Q: What does rev-vdW-DF2 give for loss of one I atom from adsorbed AlClI2 to the surface, forming AlClI* and I*, on Al-terminated NiAl(100) (remark: this method puts whole depositions too far uphill)?
A: The reaction energy for separately adsorbed reactants and products is -0.18 eV.

Task: estimate the RPBE//rev-vdW-DF2 result for the reaction CH2CCHCCH* → CH2CCHCC* + H* on Sc/Si-terminated ScSi(010) (axes c < a < b) (remark: not checked against measurements).
Answer: reaction energy for separately adsorbed reactants and products 0.42 eV

Q: What does HSE06-D3(BJ)//r²SCAN+rVV10 give for the ligand transfer F* + BCl3 → Cl* + BFCl2, which hands Cl to a top Mg atom (originally bonded to 5 F; already with 1 Cl in place of as many F) on (110) facet of MgF2 (1.58 nm² surface cell) (remark: not checked against measurements; a state may be metastable)?
A: The ΔE (separated reactants → separated products, most stable surface structure found) is -0.38 eV.

Q: What does rev-vdW-DF2 give for the reaction Si2H6* → SiH3SiH2* + H* on Ni-terminated δ-Ni2Si(100) (axes b < a < c) precovered with 13.4 Si per nm² (surface cell area 1.05 nm²) (remark: not checked against measurements; the surface itself rearranges)?
A: The reaction energy for separately adsorbed reactants and products is -1.39 eV.

Task: estimate the RPBE//rev-vdW-DF2 result for the reaction HF* → F* + H* on Al/Cu-terminated θ-CuAl2(101) (remark: not checked against measurements).
Answer: reaction energy for separately adsorbed reactants and products -1.45 eV

Q: What does rev-vdW-DF2//r²SCAN+rVV10 give for the etch step *RuO3 + *Cl → RuO3Cl(g) (the Ru is an adatom, and takes Cl from the terrace) on Ru(10-10) at a terrace loading of 1.1 Cl/nm² (0.92 nm² surface cell) (remark: not checked against measurements; its electronic state is in doubt; r2SCAN+rVV10's magnetism here may be an artefact)?
A: The reaction energy excluding product desorption is 0.15 eV.

Q: What does HSE06-D3(BJ)//r²SCAN+rVV10 give for the reaction O-H* + AlCl3 → O-AlCl2* + HCl (first ligand exchange) on amorphous Ta2O5 with 4.7×10¹⁴ OH/cm² (1.27 nm² surface cell) (remark: not checked against measurements; one patch of a glass that a learned potential made)?
A: The net reaction energy including product desorption, from separated reactants to separated products is -1.84 eV, the reaction energy for the lowest-energy site found, between separated reactants and separated products is -2.15 eV, the E_rxn with the gaseous product still adsorbed, relative to the separated reactants is -2.38 eV and the desorption energy of the gaseous product is 0.54 eV.

Q: What does rev-vdW-DF2 give for the reaction Hf(CH3O)(MeCp)2(CH3)(NH2)* → Hf(CH3O)(MeCp)2(CH3)(NH)* + H* on Hf/N-terminated HfN(100) (remark: this method puts whole depositions too far uphill)?
A: The reaction energy for separately adsorbed reactants and products is -0.07 eV.

Task: estimate the r²SCAN+rVV10//rev-vdW-DF2 result for the reaction BH3* + F* → BH2* + HF* on Mo(321) precovered with 10.8 F per nm² (1.11 nm² cell) (remark: not checked against measurements; the layer rearranges into a higher form than its reference, and a lower one may exist).
Answer: reaction energy for separately adsorbed reactants and products 0.84 eV

Q: What does PBE0-D3(BJ) on r²SCAN+rVV10 geometries give for the reaction Mg-O + HF → Mg-F + H-O of one molecule with one Mg-O bond in amorphous CaMgSi2O6 (at one 2 Å bond picked for a low transition state, with the attacked Mg bonded to 5 O, and the leaving O to 1 Si, 2 Mg and 1 Ca at angles of 93°, 113° and 118° to the bond) (remark: the same calculation in r2SCAN+rVV10 missed its lab check on reaction energies; a learned potential made the glass; other bonds change too; the search is unsure in glasses with a metal; the molecule splits at another bond first; the attacked bond doesn't fully break)?
A: The ΔE_rxn (vs. free molecule + empty glass, negative = favourable) is -1.36 eV.

Q: What does r²SCAN+rVV10//rev-vdW-DF2 give for adsorbed CH3CCHC(CH2)O → adsorbed CH2CCHC(CH2)O + adsorbed H on η2-CuAl(001) with Al/Cu termination, lattice axes labelled so that b < c < a (remark: not checked against measurements)?
A: The reaction energy for separately adsorbed reactants and products is 0.44 eV.

Task: estimate the rev-vdW-DF2//r²SCAN+rVV10 result for the reaction SiHCl(g) → SiHCl* (addition to dangling bonds; the Si atom bridges the two sites) at the two atoms of one dimer (bare Si and bare Si) on otherwise H-covered 3C-SiC(001)-2×1 (1.52 nm² surface cell) (remark: not checked against measurements).
Answer: reaction energy at the most stable site found, from separated reactants to product -3.04 eV

Task: estimate the rev-vdW-DF2//r²SCAN+rVV10 result for the reaction F* + H* → HF(g) (recombinative desorption) at two top atoms that face each other across a trough (Si-F and Si-H) on H-covered Si(110) surface, apart from the reacting sites (1.25 nm² surface cell) (remark: not checked against measurements).
Answer: reaction energy with products at infinite separation 3.22 eV, surface reaction energy excluding product desorption 2.98 eV and desorption energy of the gaseous product 0.24 eV

Task: estimate the r²SCAN+rVV10//rev-vdW-DF2 result for SiCl3CH2CHCH2* → SiCl2CH2CHCH2* + Cl* on Co/Si-terminated CoSi2(110) (remark: not checked against measurements).
Answer: reaction energy for separately adsorbed reactants and products -1.07 eV

Task: estimate the rev-vdW-DF2 on r²SCAN+rVV10 geometries result for the reaction P-O + HCl → P-Cl + H-O of one molecule with one P-O bond in borophosphosilicate glass with three B and two P to 14 Si (modelled as Si28B6P4O75) (at one 1.57 Å bond picked as typical, with the attacked P bonded to 4 O, and the leaving O to 1 P and 1 Si at an angle of 123° to the bond) (remark: the same calculation in r2SCAN+rVV10 missed its lab check on reaction energies; the glass is a bond-switching model).
Answer: ΔE_rxn (vs. free molecule + empty glass, negative = favourable) 0.57 eV

Q: What does r²SCAN+rVV10//rev-vdW-DF2 give for acac loss from adsorbed Rh(C2H4)(acac), giving Rh(C2H4)* + acac*, on Rh(100) (acac: acetylacetonate) (remark: this method puts whole depositions too far uphill)?
A: The reaction energy for separately adsorbed reactants and products is 0.22 eV.

Q: What does RPBE//r²SCAN+rVV10 give for the etch step (*Ge)GeF3 + H2O(g) → *GeH + GeF3(OH)(g) (H2O breaking the last Ge-Ge back bond; once the site has reacted with 2 F2) on fluorine-passivated Ge(100)-2×1 surface with one fluorine atom on each dimer atom (1.28 nm² surface cell) (remark: not checked against measurements; may include the relief of strain in an etched pit; other bonds change too)?
A: The reaction energy ΔEr (free reactants → free products) is -0.37 eV, the energy of reaction from infinitely separated reactants to surface-bound products prior to desorption is -0.10 eV and the desorption energy of the gas-phase product is -0.26 eV.

Task: estimate the RPBE//rev-vdW-DF2 result for the reaction CCHCHCO* → CCHCHC* + O* on Ir(100) (remark: not checked against measurements).
Answer: reaction energy for separately adsorbed reactants and products 0.31 eV

Task: estimate the HSE06-D3(BJ)//r²SCAN+rVV10 with a CCSD(T) cluster correction result for the etch step (*O)SiF3 + HCl(g) + NH3(g) → *OH + NH3(g) + SiClF3(g) (HCl breaking the last Si-O back bond, with NH3 as the proton's relay; once the site has reacted with 2 HF) on α-cristobalite SiO2(101) slab terminated by 4.9 single Si–OH groups per nm² of surface (1.63 nm² surface cell) (remark: not checked against measurements).
Answer: reaction energy ΔEr (free reactants → free products) 0.67 eV and energy of reaction from infinitely separated reactants to surface-bound products prior to desorption -0.39 eV

Task: estimate the RPBE//r²SCAN+rVV10 result for the reaction SiH2* → SiH* + H* (further dissociation; following SiH4 → SiH3* + H* and then SiH3* → SiH2* + H*; the grafted Si is bonded to three Cu of the surface) on bare Cu(111) surface (0.88 nm² surface cell) (remark: not checked against measurements).
Answer: reaction energy 0.01 eV and E_rxn to the product, at the best site located -0.04 eV

Task: estimate the rev-vdW-DF2//r²SCAN+rVV10 result for the reaction O-H* + O-Zr(NMe2)3* → (O)2Zr(NMe2)2* + HNMe2 (later ligand exchange; following O-H* + Zr(NMe2)4 → O-Zr(NMe2)3* + HNMe2; the grafted Zr is bonded to two O of the surface) on hydroxylated m-HfO2(-111) (2.3 terminal OH nm⁻², 2.3 bridging OH nm⁻²) (1.31 nm² surface cell) (remark: not checked against measurements; other bonds change too).
Answer: reaction energy with products at infinite separation 1.73 eV, surface reaction energy excluding product desorption 0.36 eV and desorption energy of the gaseous product 1.37 eV

Q: What does PBE0-D3(BJ) on r²SCAN+rVV10 geometries give for the reaction Si-Si + HCl → Si-Cl + H-Si of one molecule with one Si-Si bond in a-Si:H supercell of composition H12Si108 (hydrogen atomic fraction 10%) (at one 2.33 Å bond selected for its low-energy transition state, attacked Si coordinated to 4 Si, leaving Si to 4 Si at 89°, 111° and 134° to that bond) (remark: the same calculation in r2SCAN+rVV10 missed its lab check on reaction energies; a learned potential made the glass; some cells of the glass have a lower form)?
A: The ΔE_rxn (vs. free molecule + empty glass, negative = favourable) is -0.27 eV.

Q: What does RPBE//rev-vdW-DF2 give for the dissociation of SiH2Br2* into SiHBr2* and H* on Si-terminated hexagonal MoSi2(10-11) (remark: not checked against measurements; the surface itself rearranges; a bond is so stretched that an adsorbate may be little more than its pieces)?
A: The reaction energy for separately adsorbed reactants and products is -0.55 eV.

Q: What does optB88-vdW//rev-vdW-DF2 give for Ti(CH3)2* → Ti(CH2)(CH3)* + H* on Si/Ti-terminated Ti5Si3(0001) (remark: this method puts whole depositions too far uphill; the program warned about an electronic state)?
A: The reaction energy for separately adsorbed reactants and products is -0.85 eV.

Task: estimate the rev-vdW-DF2//r²SCAN+rVV10 result for the reaction O-H* + (O)2HfCl2* → (O)3HfCl* + HCl (later ligand exchange; following O-H* + HfCl4 → O-HfCl3* + HCl and then O-H* + O-HfCl3* → (O)2HfCl2* + HCl; the grafted Hf is bonded to two O and one OH of the surface) on α-phase Al2O3(0001) surface after hydroxylation, with an areal density of bridging OH of 15.3 nm⁻² (1.37 nm² surface cell) (remark: not checked against measurements).
Answer: ΔE_rxn (separated products, best site found) 1.39 eV

Q: What does optB88-vdW//rev-vdW-DF2 give for SiHCl3(ads) → SiHCl2(ads) + Cl(ads) on Si-terminated NbSi2(10-12), CH3-precovered at 7.8 nm⁻² (surface cell area 1.53 nm²) (remark: not checked against measurements; the surface itself rearranges; may include a further rebuilding of the surface)?
A: The reaction energy for separately adsorbed reactants and products is -0.19 eV.

Q: What does r²SCAN+rVV10//rev-vdW-DF2 give for the splitting of surface-bound Ta(CH3)2(NH2)Cl2 into surface-bound Ta(CH3)2Cl2 and NH2 on the nitrogen-terminated (10-11) face of the epsilon phase of TaN (remark: this method puts whole depositions too far uphill; a bond is so stretched that an adsorbate may be little more than its pieces)?
A: The reaction energy for separately adsorbed reactants and products is -0.74 eV.

Task: estimate the rev-vdW-DF2 result for Si2H6(ad) → 2 SiH3(ad) on Si-terminated NiSi2(111), precovered with 15.6 Ni per nm² (surface cell area 1.15 nm²) (remark: not checked against measurements; the surface itself rearranges; an adsorbate has partly split).
Answer: reaction energy for separately adsorbed reactants and products -0.95 eV

Task: estimate the RPBE//rev-vdW-DF2 result for the reaction CH2C(O)CHCHCHC* → CH2C(O)CCHCHC* + H* on Pt(111) (remark: not checked against measurements).
Answer: reaction energy for separately adsorbed reactants and products -0.03 eV

Task: estimate the rev-vdW-DF2//r²SCAN+rVV10 result for the reaction PH3(g) → PH2* + H* (dissociative adsorption; PH2 goes to the Ga adatom and H to the N rest atom) at an adatom and the nearest rest atom (bare Ga and bare N) on clean GaN(000-1)-(2×2) surface with Ga adatoms (1.05 nm² surface cell) (remark: not checked against measurements).
Answer: overall reaction energy, from the separated reactants to the product -3.00 eV

Q: What does HSE06-D3(BJ)//r²SCAN+rVV10 give for the etch step F2(g) → F (on 1 S) + F (on 1 Zn) (F2 breaking its F-F bond) on bare zinc-blende ZnS(110) (1.22 nm² surface cell) (remark: not checked against measurements)?
A: The reaction energy ΔEr from the isolated reactants to the product is -3.23 eV.

Q: What does HSE06-D3(BJ)//r²SCAN+rVV10 give for the etch step *Ni + *OH + HF(g) → *Ni-F + H2O(g) (HF turning OH into H2O; once the site has reacted with 1 HF) on bare NiO(100) surface (1.38 nm² surface cell) (remark: not checked against measurements; no Hubbard U; other bonds change too)?
A: The minimum ΔE_rxn over the sites sampled (separated reactants → separated products) is 0.22 eV.